{"formula": "clean (001)-oriented C54 TiSi₂ surface", "case": "O atom (in ClMoO2; bonded to Mo, and to Ti of the surface) of reacted MoO2Cl2 (split into ClMoO2 (on Si and Ti) and Cl (on Ti)), surface concentration Γ = 0.64 nm⁻²", "xc": "r²SCAN ΔSCF on r²SCAN+rVV10 geometries", "remark": "not checked against measurements; the thin slab distorts; the surface is metastable, as it has a lower form; other products may be lower", "O 1s binding energy plus the adsorbate-free surface's work function minus the 1s binding energy of O bonded to Mo in gaseous MoO₂Cl₂ [eV]": -4.58, "initial-state term of ΔEB(O 1s) relative to O attached to Mo in MoO₂Cl₂ gas, after adding the work function Φ of the adsorbate-free surface [eV]": -1.72, "screening term in ΔEB(O 1s) relative to Mo-bound O in MoO₂Cl₂(g), with the adsorbate-free work function φ added to the Fermi-referenced EB [eV]": -2.86}
{"formula": "glassy InGaZnO₄", "case": "O atom (neighbours Ga at 1.84 Å (which has 4 O), Ga at 1.86 Å (5 O), In at 2.16 Å (5 O); 2.59 Å from the defect) at interstitial H (charge -1; as H on metal; nearest metals Zn at 1.7 Å, In at 1.9 Å, Zn at 2.7 Å, In at 2.9 Å and Ga at 3.3 Å)", "xc": "r²SCAN ΔSCF", "remark": "not checked against measurements; a learned potential made the glass; usually not the lowest form at this charge; includes a lasting rearrangement of the glass; without the cell's charged background, about 0.2 eV higher per unit of positive charge", "ΔEB(O 1s) with respect to the pristine-film O average [eV]": 0.44}
{"formula": "quartz (silica)", "sg": "P3₂21", "case": "Oᵢ-As_Si pair, charge -1, atom: O with 1 Si at 1.70 Å and 1 As at 1.79 Å, part of the defect", "xc": "HSE06 ΔSCF on r²SCAN geometries", "remark": "such values missed their lab check", "O 1s core-electron binding energy shift (ΔCEBE) relative to the pristine lattice [eV]": -2.46}
{"formula": "As-terminated In₀.₅Ga₀.₅As(001)/Al₂O₃ heterostructure", "case": "O atom (bonded to 2 Al at 1.71 to 1.76 Å with an angle of 150°; 2.1 Å into the amorphous Al2O3 from the interface) in a stack", "xc": "r²SCAN ΔSCF on HSE06 geometries", "remark": "atoms' shifts narrowly missed their lab check; one small model of the interface; the alloy is an ordered stand-in", "O 1s binding energy shift relative to the average inside the amorphous Al₂O₃ [eV]": -1.75}